* BaTiOF4 in Pbcm, (110) surface, ending in F over Ba: r²SCAN F surface-atom displacement along the outward normal, referenced to the slab center -0.07 Å